Calculated properties

TaTiB2 (P4/mmm, #123) was studied in DFT-PBEsol, where its bulk modulus equals 227 GPa. Within SevenNet-0 (machine-learned potential), WNbC (P4/nmm, #129) is found to have a shear modulus (Hill average) of 79.48 GPa, a Young's modulus (Hill average) of 217.3 GPa, an elastic constant C11 of 346.3 GPa, an elastic constant C12 of 255.2 GPa, an elastic constant C13 of 214.6 GPa and an elastic constant C33 of 395.4 GPa. NaS4I (I41/amd) was studied in DFT-PBEsol, where its energy of formation equals -0.15 eV/atom. Within DFT-PBE, TaRuCo2 (P4/mmm) is found to have a volume of 13.0 Å³/atom. Within DFT-PBEsol, B19 IrW (Pmma, #51) (under biaxial strain of +1.5% in the (001) plane, other dimensions fixed) is found to have a mean distance to the nearest neighbour of 2.747 Å, a shortest distance from W to its first shell of neighbours of 2.747 Å and a longest distance from W to its first shell of neighbours of 2.804 Å. Within PW91, defect chalcopyrite cadmium thioaluminate is found to have a mean electron mass of 0.28 m_e. SnGeSi4 (I-4m2, #119) ((001)-plane biaxial strain: +1.5%) was studied in DFT-HSE06, where its calculated band gap equals 0.77 eV. Within PET-OMAD-S (machine-learned potential), TiTaC2 (P4/mmm, #123) is found to have a transverse speed of sound in a polycrystal of 4.124 km/s and an elastic Debye temperature of 622.9 K. Within DFT-r2SCAN, MgLaBN (P4/nmm, #129) is found to have a density of states within about 0.2 eV of the Fermi level of 0.301 states/eV per atom, a shear modulus (Hill average) of 57.44 GPa, a Young's modulus (Hill average) of 143.6 GPa, an elastic constant C11 of 142.3 GPa, an elastic constant C12 of 89.43 GPa and an elastic constant C13 of 37.97 GPa. Within DFT-PBE, TaKS3 (Pm-3m, #221) is found to have a density of states within about 0.2 eV of the Fermi level of 0.365 states/eV per atom. Within PET-MAD-S 1.6 (machine-learned potential), In2AlAs2Sb (I-4m2) is found to have an elastic constant C44 of 36.26 GPa, a Poisson's ratio (Hill average) of 0.290, a Vickers hardness (empirical estimate) of 4.164 GPa, a longitudinal speed of sound in a polycrystal of 4.253 km/s, a transverse speed of sound in a polycrystal of 2.314 km/s and an elastic Debye temperature of 251.9 K. Within DFT (LDA), α-cristobalite SiO2 (P41212) (at 6 GPa) is found to have a calculated band gap of 5.93 eV. Measurements on SiO2 (amorphous) at ambient pressure find a band gap of 9.3 eV (photoconductivity).